{"compound": "Cu2ZnICl3", "space_group": "Cm, #8", "method": "DFT (LDA)", "volume [Å^3/atom]": 22.4}
{"compound": "CdVPd2", "space_group": "P4/mmm, #123", "method": "HISS", "electronic density of states near the Fermi level (within about 0.2 eV) [states/eV per atom]": 0.408, "⟨v_F⟩ [10⁵ m/s]": 5.940}
{"compound": "RbNaMgO2", "space_group": "C2/c, #15", "system": "under 20 GPa", "method": "MACE-MPA-0 (machine-learned potential)", "volume [Å^3/atom]": 13.1}
{"compound": "ordered Sc0.5Ga0.5N", "space_group": "Pmm2, #25", "system": "same cell size and shape as ScInN2", "method": "DFT (PBEsol)", "theoretical electronic band gap [eV]": 0.75}
{"compound": "ScPdCuGe2", "space_group": "I-4m2", "system": "-2.4% biaxial strain in the (001) plane", "method": "optB86b-vdW", "electronic density of states near the Fermi level (within about 0.2 eV) [states/eV per atom]": 0.390, "strain energy [meV/atom]": 8.823, "avg. in-plane stress (+ = tension) [GPa]": -3.643}
{"compound": "Ga2Se2Te", "space_group": "R-3m, #166", "method": "SCAN", "theoretical electronic band gap [eV]": 0.00}
{"compound": "Ti2RuSi2", "space_group": "Immm, #71", "method": "DFT (r2SCAN)", "lattice parameter a [Å]": 3.774, "lattice parameter b [Å]": 5.090, "c-axis lattice parameter [Å]": 7.633, "mass density [g/cm^3]": 5.730, "average nearest-neighbor distance ⟨d_NN⟩ [Å]": 2.454, "minimum first-shell distance around Ru [Å]": 2.343}
{"compound": "FeTaO4", "space_group": "I-4m2, #119", "system": "-3.6% equibiaxial strain in (001), other strain components zero", "method": "DFT (PBEsol)", "theoretical electronic band gap [eV]": 0.57}
{"compound": "MoB3", "space_group": "R-3m, #166", "system": "(0001) in-plane biaxial strain of +2.4%", "method": "HSE12s", "remark": "without LO-TO splitting", "highest phonon wavenumber at q = 0 (without LO–TO splitting) [cm^-1]": 898}
{"compound": "BaCa3Pd", "space_group": "I4mm, #107", "method": "DFT (r2SCAN)", "volume [Å^3/atom]": 39.9}
{"compound": "Co3IrSb4Te4", "space_group": "R3, #146", "method": "LDA+U", "ΔH_mix relative to IrSbTe (P213) and CoSbTe (P213) [meV/atom]": 8.220}
{"compound": "Sn2TaSb3O12", "space_group": "P1, #1", "method": "hybrid DFT (HSE06)", "theoretical electronic band gap [eV]": 1.49}
{"compound": "Mg3SSe2", "space_group": "Immm, #71", "system": "(001) in-plane biaxial strain of +2%", "method": "PET-OMat-S (machine-learned potential)", "direction-averaged lattice contribution to the thermal conductivity at 300 K [W/m·K]": 3.146, "κ_l,avg (300 K, no isotope scattering) [W/m·K]": 3.167}
{"compound": "Ti2NbCoIr2Al6", "space_group": "Amm2, #38", "method": "hybrid DFT (HSE06)", "ΔH_f [eV/atom]": -0.68}
{"compound": "In2Al5As5P2", "space_group": "R3m, #160", "method": "PET-MAD-S 1.6 (machine-learned potential)", "C44 [GPa]": 32.18, "ν (Hill average)": 0.272, "hardness (Vickers, empirical estimate) [GPa]": 5.455, "longitudinal sound speed in the polycrystalline material [km/s]": 5.360, "polycrystalline shear wave velocity [km/s]": 3.001, "Debye temperature from elastic wave velocities [K]": 346.3}
{"compound": "Cr2IrAu5", "space_group": "I4/mmm, #139", "method": "OFR2", "electronic density of states near the Fermi level (within about 0.2 eV) [states/eV per atom]": 0.603, "electron spin polarization in an energy window around E_F [%]": 70.62, "largest local spin magnetic moment μ_spin [Bohr magnetons]": 3.627}